Computed values

Y2AsS in R-3m
functional: r²SCAN
bare conduction-electron plasma energy Ep: 5.00 eV
minimum principal-axis bare plasma energy ħω_p,min: 4.87 eV
lowest volume plasmon energy Ep: 1.75 eV
width of the transparency window above the plasmon: 0.26 eV
solar absorptivity of the opaque material: 49 %
daylight transmittance of a 10 nm film: 76 %

orthorhombic Zn₅Mg₇Y in Imm2, No. 44
functional: r²SCAN
bare conduction-electron plasma energy Ep: 4.70 eV
minimum principal-axis bare plasma energy ħω_p,min: 4.00 eV
lowest volume plasmon energy Ep: 11.80 eV
plasmonic quality factor −ε1/ε2 at 633 nm: 0.72
solar absorptivity of the opaque material: 26 %
daylight transmittance of a 10 nm film: 14 %

tetragonal Al₃AgLa₁₂ in P4/mmm, No. 123
functional: r²SCAN
bare conduction-electron plasma energy Ep: 3.29 eV
minimum principal-axis bare plasma energy ħω_p,min: 2.88 eV
lowest volume plasmon energy Ep: 10.08 eV
plasmonic quality factor −ε1/ε2 at 633 nm: 0.54
solar absorptivity of the opaque material: 31 %
daylight transmittance of a 10 nm film: 19 %

MgIrGa in I212121
functional: r²SCAN
bare conduction-electron plasma energy Ep: 3.90 eV
minimum principal-axis bare plasma energy ħω_p,min: 2.98 eV
lowest volume plasmon energy Ep: 17.55 eV
plasmonic quality factor −ε1/ε2 at 633 nm: 0.38
solar absorptivity of the opaque material: 40 %
daylight transmittance of a 10 nm film: 36 %